First-principles data

Formula; Case; Method; Remark; Minimum bond length from adsorbed-species carbon to surface ruthenium [Å]; Minimum bond length from adsorbed-species oxygen to surface ruthenium [Å]; Carbon–hydrogen bond length in the adsorbate [Å]; Carbon–oxygen bond length in the adsorbate [Å]; Oxygen–hydrogen bond length in the adsorbate [Å]
CHOH adsorbed on Ru(0001) precovered with 1.9 (EtCp) per nm²; 1.59 nm² cell; rev-vdW-DF2; an adsorbed state may be short-lived; 2.06; 2.24; 1.11; 1.50; 0.98